{"compound": "C12H7Br2N", "space_group": "#4", "method": "r2SCAN+rVV10", "shortest H–N bond length [Å]": 1.01, "shortest C–H bond length [Å]": 1.08, "shortest C–N bond length [Å]": 1.37, "minimum C–C interatomic distance [Å]": 1.38, "shortest C–Br bond length [Å]": 1.91}
{"compound": "CePt2Si2", "space_group": "#129", "method": "r2SCAN", "shortest Pt–Si bond length [Å]": 2.43, "shortest Ce–Si bond length [Å]": 3.20}